orthorhombic Na3Ag2Cl5 (Immm, no. 71), neutral sodium interstitial, 30-atom cell, from the pure elements
functional: PBE+D3
remark: doubtful: it includes the strain energy of another functional's geometry
formation energy E_f: 0.30 eV

tetragonal MgPbO2 (P4/nmm, no. 129), neutral lead monovacancy, 32-atom cell, from the pure elements
functional: DFT (PBEsol)
formation energy E_f: 4.20 eV

Ga4PAs3 (I-42m), neutral P vacancy, 32-atom cell, from the pure elements
functional: SevenNet-0 (machine-learned potential)
remark: doubtful
formation energy E_f: 2.76 eV

marcasite iron(II) disulfide, neutral iron antisite on the sulfur site, under +2% of biaxial strain in the (001) plane, 24-atom cell, Fe-rich
functional: DFT (PBE)
formation energy E_f: 1.80 eV

Ga3AlN4 (Cm), neutral N vacancy (site 3 of 4), 32-atom cell, from the pure elements
functional: r2SCAN+D3(BJ)
remark: doubtful: it includes the strain energy of another functional's geometry
formation energy E_f: 4.73 eV

In2GaAlO6 (P-6m2), neutral Ga-on-In antisite, 30-atom cell, from the pure elements
functional: DFT (PBEsol)
formation energy E_f: -0.37 eV

orthorhombic Sc2In3Al3N8 (Cmm2, no. 35), neutral indium antisite on the scandium site (site 1 of 2), 32-atom cell, from the pure elements
functional: DFT-LDA
remark: doubtful: it includes the strain energy of another functional's geometry
formation energy E_f: 3.17 eV

trigonal NbMoAs2 (P-3m1, no. 164), neutral arsenic antisite on the niobium site (site 1 of 2), 32-atom cell, from the pure elements
functional: DFT (PBEsol)
formation energy E_f: 3.31 eV

monoclinic ordered Sn0.125Si0.375Ge0.5 (Cm, no. 8), neutral germanium monovacancy (site 6 of 8), 48-atom cell, from the pure elements
functional: DFT (PBE)
formation energy E_f: 2.42 eV

AuInSe2, neutral gold antisite on the selenium site (4-fold site) in a sheet, 36-atom cell, from the pure elements
functional: DFT (PBE)
formation energy E_f: 2.08 eV

tetragonal LiAlO2 (lithium aluminum oxide) (P4_12_12, no. 92), neutral aluminum monovacancy, 32-atom cell, from the pure elements
functional: MACE-MPA-0 (machine-learned potential)
formation energy E_f: 12.96 eV

α-PbO2-type magnesium hydride, neutral interstitial lithium atom, 24-atom cell, H-rich
functional: PBE+D3
remark: doubtful: it includes the strain energy of another functional's geometry
formation energy E_f: 1.11 eV